First-principles data

When glassy Ge₄₂S₅₈ is calculated with r²SCAN with HSE06's shift (remark: a learned potential made the glass), the refractive index at 1550 nm is 2.508.
We ran r²SCAN with HSE06's shift on amorphous As35Si14Te51 (remark: a learned potential made the glass) and found that its refractive index at 1550 nm is 3.543.
When amorphous Ge32Sb27Te24Se17 is calculated with r²SCAN with HSE06's shift (remark: a learned potential made the glass), the refractive index at 1550 nm is 4.734.
When glassy Ge₂₇Sb₇Se₅₆Te₁₀ is calculated with r²SCAN with HSE06's shift (remark: a learned potential made the glass), the refractive index at 1550 nm is 2.793.
When glassy Sb₅₉Se₅Si₈Te₂₈ is calculated with r²SCAN with HSE06's shift (remark: a learned potential made the glass), the refractive index at 1550 nm is 5.285.
When amorphous As24Ge19Sb11Se46 is calculated with r²SCAN with HSE06's shift (remark: a learned potential made the glass), the refractive index at 1550 nm is 3.148.
When amorphous As33Te57S10 is calculated with r²SCAN with HSE06's shift (remark: a learned potential made the glass), the refractive index at 1550 nm is 4.259.
We ran r²SCAN with HSE06's shift on glassy Ge₄₈Te₅₂ (remark: a learned potential made the glass) and found that its refractive index at 1550 nm is 4.724.
We ran r²SCAN with HSE06's shift on amorphous Ge24Se65Te11 (remark: a learned potential made the glass) and found that its refractive index at 1550 nm is 2.633.
When amorphous Ge12As7S81 is calculated with r²SCAN with HSE06's shift (remark: a learned potential made the glass), the refractive index at 1550 nm is 2.126.
When glassy Ge₁₈Sb₈Se₄₉Si₂₅ is calculated with r²SCAN with HSE06's shift (remark: a learned potential made the glass), the refractive index at 1550 nm is 2.886.
We ran r²SCAN with HSE06's shift on glassy In₁₅S₈₅ (remark: a learned potential made the glass) and found that its refractive index at 1550 nm is 2.229.
We ran r²SCAN with HSE06's shift on glassy Ge₁₉S₃₇Si₃₀Te₁₄ (remark: a learned potential made the glass) and found that its refractive index at 1550 nm is 2.763.
When glassy Ga₂₇Ge₃₈Se₃₅ is calculated with r²SCAN with HSE06's shift (remark: a learned potential made the glass), the refractive index at 1550 nm is 3.526.
We ran r²SCAN with HSE06's shift on glassy Ge₁₁In₁₂Sb₁₈Te₅₉ (remark: a learned potential made the glass) and found that its refractive index at 1550 nm is 4.688.
When amorphous Sb26Ge12Te62 is calculated with r²SCAN with HSE06's shift (remark: a learned potential made the glass), the refractive index at 1550 nm is 4.836.
When glassy Sb₂₆Se₁₆Te₅₈ is calculated with r²SCAN with HSE06's shift (remark: a learned potential made the glass), the refractive index at 1550 nm is 4.871.
When amorphous Ge40In14Se46 is calculated with r²SCAN with HSE06's shift (remark: a learned potential made the glass), the refractive index at 1550 nm is 3.877.
When glassy Ge₂₁Se₃₉Si₂₉Te₁₁ is calculated with r²SCAN with HSE06's shift (remark: a learned potential made the glass), the refractive index at 1550 nm is 2.890.
We ran r²SCAN with HSE06's shift on glassy Ge₂₁Sb₄₄Se₂₄Te₁₁ (remark: a learned potential made the glass) and found that its refractive index at 1550 nm is 4.730.
We ran r²SCAN with HSE06's shift on amorphous Sb48Ge16Se29S7 (remark: a learned potential made the glass) and found that its refractive index at 1550 nm is 4.555.
When glassy As₄₅Se₂₆Te₂₉ is calculated with r²SCAN with HSE06's shift (remark: a learned potential made the glass), the refractive index at 1550 nm is 3.642.
We ran r²SCAN with HSE06's shift on glassy Ge₁₄Sb₃₃Te₅₃ (remark: a learned potential made the glass) and found that its refractive index at 1550 nm is 5.132.
We ran r²SCAN with HSE06's shift on glassy As₇Se₆₉Si₂₄ (remark: a learned potential made the glass) and found that its refractive index at 1550 nm is 2.214.